DFT results

Task: estimate the DD-r2SCANH result for CsHO (Cmc2_1).
Answer: calculated energy gap 7.28 eV

Q: What does BEEF-vdW give for ordered La3P2Se0.5S0.5 (C2/m)?
A: The density of states N(E) averaged over approximately E_F ± 0.4 eV is 0.368 states/eV per atom and the E_mix (ref. La3P2S and La3P2Se, both P-3m1) is 2.710 meV/atom.

Task: estimate the LDA result for 2H-aluminum phosphide (-0.8% biaxial strain in the (0001) plane).
Answer: calculated energy gap 1.97 eV
Measurements on unstrained AlP (phase not stated) find a band gap of 2.5 eV (indirect, at low temperature).

Q: What does r2SCAN+D3(BJ) give for MgGa2SnO6 (R3)?
A: The lowest optical phonon frequency at Γ (imaginary shown as negative) is 164.7 cm⁻¹, the average high-frequency dielectric constant is 3.836, the directionally averaged long-wavelength refractive index is 1.959 and the Δn (n_e − n_o) is -0.034.

Task: estimate the MACE-MPA-0 (machine-learned potential) result for Zr4CuAg (P4/mmm).
Answer: C44 60.60 GPa, ν_VRH 0.337, longitudinal wave velocity of the polycrystalline aggregate 4.634 km s⁻¹, speed of sound (shear waves, polycrystal) 2.300 km s⁻¹ and θ_D from elastic constants 280.6 K

Task: estimate the LDA result for Rb2AsF5 (I4mm).
Answer: modulus of rigidity (Hill average) 9.80 GPa, Young's modulus E in the Hill approximation 25.97 GPa, C11 37.45 GPa, C12 16.32 GPa and C13 19.13 GPa

Q: What does r2SCAN+D4 give for α-PbO2-type magnesium fluoride (remark: doubtful: it includes the strain energy of another functional's geometry)?
A: The total energy with respect to the rutile-type structure is 6.99 meV/atom.

Q: What does PBEsol give for Au2ZnSiS2Se2 (C2)?
A: The speed of sound (shear waves, polycrystal) is 1.668 km s⁻¹ and the θ_D from elastic constants is 200.2 K.

Task: estimate the PBEsol result for Mg5HgS2Se2Te2 (P1).
Answer: electron effective mass m* 0.18 m0

Q: What does LDA give for Ca4BiTe2Br (I4/mmm) (at 2 GPa) (remark: without LO-TO splitting)?
A: The highest phonon wavenumber at q = 0 (without LO–TO splitting) is 204 cm⁻¹.

Task: estimate the PBEsol result for YCuInGa4 (P4/mmm).
Answer: bulk modulus 78 GPa

Task: estimate the HSE06 result for TiAgAl5 (P4/mmm) (remark: without LO-TO splitting).
Answer: highest phonon wavenumber at q = 0 (without LO–TO splitting) 327 cm⁻¹

Task: estimate the MACE-MPA-0+D3(BJ) (machine-learned potential) result for MgOCl (C2/m).
Answer: mean atomic volume 15.4 Å3/atom

Task: estimate the r2SCAN result for Ce3CrN (Pm-3m) (on the lattice of Ce3AlN).
Answer: magnetization M 1.31 μ_B/atom

Task: estimate the r2SCAN result for La6LuScO2 (Fm-3m) (remark: without LO-TO splitting).
Answer: highest phonon wavenumber at q = 0 (without LO–TO splitting) 307 cm⁻¹

Q: What does TPSS give for Bi3FeO (Pm-3m) (remark: not the ground state; doubtful)?
A: The spin polarisation in the vicinity of the Fermi level is -34.12 %.